PBE+D3(BJ) gives a sheet of TaWS2Se2 [Cm] (2 layers) a density of states N(E) averaged over approximately EF ± 0.2 eV of 0.523 states/eV per atom.
GGA-PBEsol gives the MnP-type palladium monosilicide(001) surface (12.2 Å film) a work function Φ of 4.62 eV.
r²SCAN+D3(BJ) gives the point defect V_P× (next to 3 Al and 1 Ga) in InGaAlP3 [P3m1, trigonal] (36-atom cell, from the pure elements) (remark: doubtful: it includes the strain energy of another functional's geometry) an energy of formation of 4.84 eV.
PBE+D3(BJ) predicts that SnGeSeS3 [Pm, monoclinic] has an average volume per atom of 21.7 Å³/atom.
r²SCAN predicts that Y3Sc2InN6 [Cm, monoclinic] (remark: doubtful: it includes the strain energy of another functional's geometry) has an alloy formation enthalpy from the C2/m parent compounds Sc5InN6 and Y5InN6 of 43.67 meV atom⁻¹.
GGA-PBEsol gives Pd [Fm-3m] a unit cell dimension a of 3.878 angstrom. Measurements on it find a = 3.89 Å (fcc, 298 K).
GGA-PBE gives a slab model of the (11-20) surface of aluminum nitride (about 11 Å thick, with In for the outermost Al) an electron affinity χ of 3.76 eV.
GGA-PBE predicts that the (11-20) surface of InGaNAs [R3m] (3.7 Å film) (remark: doubtful: the cell's symmetry or starting geometry may have kept it from a lower structure) has a VBM depth below vacuum of 5.19 eV.
GGA-PBEsol predicts that Ga substituting for Ni in NiAs-type NiTe [P63/mmc] (under +0.5% of biaxial strain in the (0001) plane, 1 in 16) has a density of states N(E) averaged over approximately EF ± 0.4 eV of 0.617 states/eV per atom.
HSE06+D3(BJ) gives HfZrSiGeO8 [I-4, tetragonal] a calculated band-gap energy of 6.01 eV.
SevenNet-l3i5 (machine-learned potential) gives the point defect Si_i× in zinc silicon nitride [P3m1, trigonal] (under -0.75% of biaxial strain in the (0001) plane (on the ordered crystal's own axes), 36-atom cell, from the pure elements) an energy of formation of 3.06 eV.
PBE+D3(BJ) gives an atomically thin sheet of BiSbS3 [Cm, monoclinic] (1 layer) a VBM depth below vacuum of 5.88 eV.
PBE0@PBE predicts that the point defect V_O× (site 2 of 4) in ordered Ge0.25Si0.75O2 [C2, monoclinic] (24-atom cell) has a calculated maximum gap around the Fermi energy of 7.745 eV and a calculated electronic gap between occupied and empty levels of 7.745 eV.
PET-MAD-S 1.6 (machine-learned potential) gives ordered Hf0.5Ti0.5C [R-3m, rhombohedral] an average volume per atom of 11.4 Å³/atom.
r²SCAN gives the point defect Cu_Zn× in CuZn [R-3m, rhombohedral] (32-atom cell) a density of states N(E) averaged over approximately EF ± 0.4 eV of 0.268 states/eV per atom.
PBE+D3(BJ) gives an atomically thin sheet of HfPt2SSe5 [Cm, monoclinic] (2 layers) (remark: doubtful: the cells may differ in a second way, such as a distortion that only some of them made, so their differences needn't come from the stated change) a calculated min. direct gap of 0.879 eV.
r²SCAN predicts that a slab model of the (100) surface of ordered Sn0.5Ge0.5 (about 11 Å thick, with Ta for the outermost Sn) has a work function Φ of 4.17 eV.
GGA-PBEsol gives GeSiO4 [P-421m] a unit cell dimension a of 4.319 angstrom, a lattice constant c of 5.596 angstrom, a mass per unit volume of 5.240 g/cm3, a ⟨dNN⟩ of 1.801 angstrom and a shortest interatomic distance d_min of 1.784 angstrom.
PBE+D3(BJ) gives an atomically thin sheet of ordered W0.5Mo0.5Se2 [Pmma, orthorhombic] (2 layers) a VBM depth below vacuum of 5.00 eV.
GGA-PBEsol gives the point defect Zn_Al (site 2 of 2) in InGaAl2O6 [R3, rhombohedral] (1 in 8) a substitutional energy of 5.96 eV.
SevenNet-l3i5 (machine-learned potential) predicts that MgInAlO4 [R3m] has a compression modulus of 151 GPa.
vdW-DF-cx predicts that a sheet of HfSSe [P63mc] (1 layer) (remark: doubtful) has an electron affinity χ of 5.68 eV.
GGA-PBEsol gives the CsMn2P2(101) surface [I4/mmm, tetragonal] (3.6 Å film) a net spin moment of 1.30 μ_B/atom.
r²SCAN gives Y3ScO6 [R3, rhombohedral] (remark: doubtful: it includes the strain energy of another functional's geometry) an E_f of -3.87 eV atom⁻¹.